tetragonal bismuth oxide bromide (P4/nmm); evGW0@r²SCAN; calculated bandgap 3.53 eV [observed: band gap = 2.75 eV (indirect)]
CH3Cl (P21/c); HSE06+D3(BJ); calculated bandgap 7.02 eV